| formula | symmetry | method | result |
|---|---|---|---|
| La2NiN | Cmcm | r²SCAN | Re ε_r at 633 nm wavelength 2.2; imaginary part of the dielectric constant at a wavelength of 633 nm 15 |
| Mg2PdAl6 | P-3m1, No. 164 | r²SCAN | single-crystal elastic constant C11 129 GPa; single-crystal elastic constant C12 67.7 GPa; single-crystal elastic constant C13 46.1 GPa; single-crystal elastic constant C33 162 GPa; single-crystal elastic constant C44 8.5 GPa; single-crystal elastic constant C14 1.7 GPa |
| FePd2F8 | C2/m, No. 12 | HSE06 | calculated band gap E_g 0.00 eV |
| KLiSbCl6 | P-31c, No. 163 | r²SCAN+rVV10 | distance to the convex hull 65 meV per atom; cohesive energy 2.98 eV atom⁻¹; crystallographic density D_x 2.53 g/cm3; DFT+SOC formation energy -1.506 eV atom⁻¹ |
| GdNiBC | P4/nmm, No. 129 | r²SCAN | absorptive part of the interband relative permittivity at 0.5 eV 13; absorptive part of the interband relative permittivity at 0.75 eV 19; absorptive part of the interband relative permittivity at 1 eV 22; absorptive part of the interband relative permittivity at 1.25 eV 24; absorptive part of the interband relative permittivity at 1.5 eV 19; absorptive part of the interband relative permittivity at 2 eV 19 |
| SrCu3S3 | R-3, No. 148 | HSE06 | calculated band gap E_g 0.00 eV |
| TmPdGe | Imm2, No. 44 | r²SCAN | worst-axis resistivity scaling figure of merit ρ_0 × λ 48.3 ×10⁻¹⁶ Ω m² |
| ScTi3 | Pmmn, No. 59 | r²SCAN | average volume per atom 19.0 Å³ per atom |